{"compound": "RhAg8", "space_group": "I4/mmm, no. 139", "system": "neutral silver vacancy defect (next to 10 Ag and 2 Rh), 27-atom cell", "method": "HSEsol", "density of states within about 0.4 eV of the Fermi energy [states/eV per atom]": 0.340}
{"compound": "Mn4Al3", "space_group": "I4/mmm", "system": "(101) surface, 8.4 Å film", "method": "GGA-PBEsol", "mean distance to the closest neighbouring atom [Å]": 2.423, "vertical distance between the film's topmost and bottommost nuclei [Å]": 7.911, "minimum atomic pair distance r_min [Å]": 2.335}